Calculated properties

crystal & space group & case & theory & calculated smallest direct gap [eV] \\
\hline
InAl2P2Sb & I-4m2 & (100) surface, 8.2 Å film & sX-LDA & 1.447 \\
RhTeBr & P3m1 & sheet, 1 layer & MGGAC & 2.192 \\